Computed values

Calculations on substitutional arsenic on the tellurium site ($\mathrm{As_{Te}}$) (site 4 of 4) in Mo$_{3}$Se$_{4}$Te$_{4}$W (Pm) (12.5% As substitution) with vdW-DF-cx (remark: doubtful) yield a net μ$_{spin}$ per cell of 0.226 μ_B and a largest on-site spin moment of 0.042 μ_B. With r2SCAN+rVV10, we obtain for a neutral missing selenium atom ($\mathrm{v_{Se}}$) (6-fold site) in laitakarite (Bi$_{4}$Se$_{3}$) (R-3m) (28-atom supercell) a calculated energy gap between occupied and unoccupied states of 0.094 eV. Calculations on substitutional gallium on the aluminum site ($\mathrm{Ga_{Al}}$) in fluorite-type Al$_{2}$Pt (1/16 substitution) with PBE yield a near-Fermi-level density of states (DOS, window half-width ≈ 0.4 eV) of 0.388 states/eV per atom. Calculations on the point defect V_Te (q = 0) in trigonal Cd₃SSeTe (P3m1, trigonal) (24-atom cell, from the pure elements) with PET-OMat-S+D3(BJ) (machine-learned potential) yield a defect formation energy of 2.0 eV. With PBEsol+D3(BJ), we obtain for substitutional bromine on the sulfur site ($\mathrm{Br_{S}}$) (next to 6 Ca) in BaCa$_{2}$S$_{3}$ (P-3m1) (1/12 substitution) a calculated largest E$_{g}$ near the Fermi energy of 1.982 eV and a calculated energy gap between occupied and unoccupied states of 0.000 eV. With revPBE+D3(BJ), we obtain for the (11-20) facet of silver subfluoride (Ag$_{2}$F) (P-3m1) (7.4 Å thick layer) (remark: doubtful: it includes the strain energy of another functional's geometry) a specific surface energy of 1.2 J/m^2. With r2SCAN, we obtain for a neutral gallium-on-rhodium antisite defect ($\mathrm{Ga_{Rh}}$) (next to 3 Ga and 6 Th) in GaRhTh (P31m) (27-atom supercell) a mean outward displacement of first-shell atoms from the defect site of 0.051 Å and a greatest distance moved by any host atom of 0.124 Å. Calculations on the (101) facet of paratellurite (O$_{2}$Te) (8.1 Å thick layer) with r2SCAN+D4 (remark: doubtful: it includes the strain energy of another functional's geometry) yield a specific surface energy of 0.5 J/m^2. Calculations on N substituting for O in Ba2ZrTiO6 (Fm-3m) (8.33% N) with mBJ yield a calculated energy gap between occupied and unoccupied states of 1.743 eV. With PET-OMAD-S (machine-learned potential), we obtain for the (001) surface of rock-salt MgSe (Fm-3m) (10.9 Å film) a specific surface energy of 0.4 J/m^2. Calculations on TaWO4 (Cmmm) with PBE yield a near-Fermi-level density of states (DOS, window half-width ≈ 0.4 eV) of 0.442 states/eV per atom. Calculations on LaAuAl3 (I4mm) with PBE yield a near-Fermi-level density of states (DOS, window half-width ≈ 0.4 eV) of 0.291 states/eV per atom. Experiment gives BN (P63mc) a formation enthalpy of -262 kJ/mol, or -1.36 eV/atom (w-BN (wurtzitic), 298 K, derived from measured w-BN to h-BN transformation enthalpy, differential scanning calorimetry). Calculations on w-BN (P6$_{3}$mc) with PBE yield an enthalpy of formation of -1.2 eV atom⁻¹. Calculations on AlIn$_{2}$N$_{5}$Sc$_{2}$(100) (C2/m) (9.1 Å thick layer) with PET-OMat-S (machine-learned potential) yield a specific surface energy of 2.2 J/m^2. Calculations on substitutional scandium on the tantalum site ($\mathrm{Sc_{Ta}}$) (site 3 of 3) in C$_{6}$Ta$_{5}$Zr (P-3m1) (6.67% Sc substitution) with r2SCAN yield a length of lattice vector a of 3.188 Å, a lattice parameter c of 15.63 Å, an average nearest-neighbor distance at the 6-coordinate dopant site of 2.277 Å and a ΔV$_{atom}$/V$_{atom}$ of 0.372 %. With LDA, we obtain for CdHgSSe(11-20) (R3m) (8.4 Å thick layer) an ionization energy of 5.7 eV.